Task: estimate the DFT-PBEsol result for Ti5Ru4Al (space group P4/mmm).
Answer: volume 14.4 Å³ per atom

Task: estimate the DFT-PBEsol result for CuMg6Zn (space group I4/mmm).
Answer: volume 19.3 Å³ per atom

Q: What does DFT (r2SCAN) give for BaCdPt (space group Cmcm)?
A: The volume is 28.7 Å³ per atom.

Task: estimate the r²SCAN+rVV10 result for HfPt2SSe5 (space group P3m1).
Answer: volume 22.2 Å³ per atom